formula & case & method & remark & result \\
\hline
CHC(CF$_{3}$)O* + O* → CC(CF$_{3}$)O* + OH* step on the (0001) surface of Ru & - & r²SCAN+rVV10//rev-vdW-DF2 & not checked against measurements & reaction energy at infinite separation of the adsorbed species 0.60 eV \\
dissociation of Ir(acac)2* into Ir(acac)* and acac* on the Ir(111) surface & acac: acetylacetonate & r²SCAN+rVV10//rev-vdW-DF2 & this method puts whole depositions too far uphill & reaction energy at infinite separation of the adsorbed species -0.15 eV \\
SiF$_{2}$I$_{2}$_ads → SiF$_{2}$I_ads + I_ads on silicon-terminated tetragonal MoSi$_{2}$(112) & - & rev-vdW-DF2 & not checked against measurements & reaction energy at infinite separation of the adsorbed species -1.46 eV \\
the reaction CoH(PF3)* → CoH* + PF3* on Si-terminated CoSi2(111) & - & rev-vdW-DF2 & this method puts whole depositions too far uphill & reaction energy at infinite separation of the adsorbed species 0.48 eV \\
HfHCl(a) → HfCl(a) + H(a) on HfN(100)-Hf/N & - & optB88-vdW//rev-vdW-DF2 & this method puts whole depositions too far uphill; the program warned about an electronic state & reaction energy at infinite separation of the adsorbed species 0.97 eV \\
H$_{2}$O* + I* → HI* + OH* step on the (110) surface of Mo & - & RPBE//rev-vdW-DF2 & not checked against measurements & reaction energy at infinite separation of the adsorbed species 1.20 eV \\
CHNH$_{2}$(a) → CHNH(a) + H(a) on Ti$_{5}$Si$_{3}$(0001)-Si/Ti & - & optB88-vdW//rev-vdW-DF2 & not checked against measurements; the program warned about an electronic state & reaction energy at infinite separation of the adsorbed species -1.73 eV \\
bare TiN(100) & reaction WCl5 → WCl4* + Cl* at a full inhibitor layer of acetic acid (bound by AcOH → C2H3O2* + ½ H2; 5.6 per nm²), 1.78 nm² cell & rev-vdW-DF2//r²SCAN+rVV10 & not checked against measurements; a product has no bond to the surface, and might desorb & ΔE$_{r}$ for forming the adsorbed products from the non-interacting reactants 1.54 eV \\